{"formula": "monoclinic hafnium(IV) oxide", "sg": "P21/c", "case": "Y_Hf-Y_Hf, charge -1, spin 1/2, about C1 symmetry, nucleus: Y with 7 O at 2.17 to 2.31 Å, part of the defect, 2.26 Å from the atom with the most spin", "xc": "PBEsol on HSE06 geometries", "remark": "a lower, rearranged state exists", "net spin on the atom (in its Voronoi cell) [electrons]": -0.004}
{"formula": "4H-carborundum", "sg": "P63mc", "case": "Tc_Si, 4H polytype, charge +1, spin 1, on the quasi-cubic site of Si, about C3v symmetry, nucleus: Si with 4 C at 1.87 to 1.91 Å, 3.09 Å from the atom with the most spin, mean of 3 alike", "xc": "HSE06", "net spin on the atom (in its Voronoi cell) [electrons]": 0.019, "net s spin on the atom (in its PAW sphere) [electrons]": 0.005, "net p spin on the atom (in its PAW sphere) [electrons]": 0.011, "net d spin on the atom (in its PAW sphere) [electrons]": 0.001}
{"formula": "diamond cubic Si", "sg": "Fd-3m", "case": "Ge on Si's site next to Se on Si's site, charge +1, spin 1/2, about C3v symmetry, nucleus: Si with 4 Si at 2.35 to 2.36 Å, 9.96 Å from the atom with the most spin, mean of 3 alike", "xc": "PBEsol on HSE06 geometries", "remark": "probably depends on the cell's size", "net spin on the atom (in its Voronoi cell) [electrons]": 0.005}
{"formula": "hafnium zirconate", "sg": "Pc", "case": "Al_Hf-Y_Hf, polar orthorhombic phase, Hf and Zr in alternate (001) planes, charge -1, spin 1/2, about C1 symmetry, nucleus: Hf with 7 O at 2.06 to 2.22 Å, 3.63 Å from the atom with the most spin", "xc": "HSE06", "remark": "this charge is never the stable one", "net spin on the atom (in its Voronoi cell) [electrons]": -0.001, "net d spin on the atom (in its PAW sphere) [electrons]": -0.001}